The reaction OH* + Hacac → acac* + H2O (Hacac = acetylacetone (enol)) on a-SiO2 slab with 4.1 surface OH per nm² (1.45 nm² cell, gas at 10 Pa) was studied in transition-state theory on ωB97M-V//r²SCAN+rVV10 (remark: r2SCAN+rVV10 missed its lab check on sticking probabilities; a higher saddle may lie on the way; one patch of a glass that a learned potential made; the slab has a lower form), where its activation energy for reaction out of the adsorbed state from the Arrhenius equation at 250 °C equals 1.41 eV, its log10 of the surface reaction rate constant relative to the adsorbed state, k in s⁻¹, T = 250 °C equals -1.8, its log10 of the backward rate constant (s⁻¹) at 250 °C equals 8.4 and its log10 γ (γ = reaction probability per collision) at 250 °C equals -9.7.